According to r2SCAN, TiV4W (C2/m) (no spin) has a theoretical bandgap energy of 0.00 eV.

At the HSE06 level, NdHf$_{2}$F$_{11}$ (Ibam, #72) (remark: 4f levels left out) shows a theoretical bandgap energy of 8.89 eV.

According to G0W0 with spin-orbit coupling, SrBi2O4 (C2/m) has a theoretical bandgap energy of 4.02 eV.

According to HSE06, Mg$_{18}$Zn$_{8}$MnO$_{27}$ (R-3m, #166) has a theoretical bandgap energy of 3.42 eV.

At the r2SCAN level, Ba9Sn3O2 (P-3m1) shows a theoretical bandgap energy of 0.00 eV.

At the HSE06 level, Ga$_{15}$IrSe$_{40}$ (P1, #1) shows a theoretical bandgap energy of 1.85 eV.

According to r2SCAN, calcium monophosphide (P-62m, #189) has a theoretical bandgap energy of 0.61 eV.

According to HSE06+D3, CdGa$_{4}$Sb$_{4}$S (Cm, #8) has a theoretical bandgap energy of 1.11 eV.

At the HSE06 level, Tm$_{3}$Ag$_{3}$Sb$_{4}$ (I-43d, #220) (remark: 4f levels left out) shows a theoretical bandgap energy of 0.97 eV.

At the r²SCAN+U level, Cu$_{2}$Ge$_{3}$O$_{8}$ (C2/m, #12) shows a theoretical bandgap energy of 2.06 eV.

At the r²SCAN+D4 level, Cd$_{2}$Si$_{2}$As$_{3}$P (C2, #5) shows a theoretical bandgap energy of 1.41 eV.

According to r²SCAN0, CuMg15Si8O32 (C2/m) has a theoretical bandgap energy of 4.95 eV.

At the an optimally tuned hybrid with spin-orbit coupling level, Y$_{3}$BiS$_{6}$ (P2$_{1}$/m, #11) shows a theoretical bandgap energy of 2.29 eV.

At the r²SCAN+rVV10 level, ScInS$_{3}$ (Fddd, #70) shows a theoretical bandgap energy of 1.54 eV.

At the GW (G0W0 from r²SCAN) level, brownmillerite-type C2A shows a theoretical bandgap energy of 6.43 eV.

At the revTPSS level, CaNiGe (P4/nmm, #129) shows a theoretical bandgap energy of 0.00 eV.